{"formula": "monoclinic Mg3Al3Sb3SO2", "sg": "Cm", "case": "cell parameters taken from Cd3Al3Sb3SO2", "xc": "DFT-PBEsol", "lowest ω_opt(Γ) (< 0 if imaginary) [1/cm]": -34.82}
{"formula": "triclinic SrAg2SiS3Se", "sg": "P1", "xc": "PET-MAD-S 1.6 (machine-learned potential)", "lowest ω_opt(Γ) (< 0 if imaginary) [1/cm]": 49.80}